Computed values

* YVO3 (Pnma): r2SCAN modulus of elasticity in shear 92 GPa, E-modulus 239 GPa
* BiGaTe (Pnma): G0W0@r²SCAN G₀W₀ conduction-band complexity factor 3, G₀W₀ conduction-band effective mass in the light-mass direction 0.08 m_e, me* (G0W0, heaviest direction) 0.64 m_e, assured n-type complexity factor calculated with G0W0 3, assured DOS mass md* for electrons from G₀W₀ 0.36 m_e
* Bi2ZnO5 (Pbca): r2SCAN volumetric mass density 8.39 g/cm^3, energy above the lowest-energy combination of other phases 33 meV atom⁻¹, crystal binding energy relative to isolated atoms 3.73 eV per atom
* Pt2Sn3 (P63/mmc): r²SCAN, with independent particles extinction coefficient κ of the film at a wavelength of 193 nm 2.09, index of refraction of the film at 193 nm 1.41, thickness for OD 3 at 193 nm 52 nm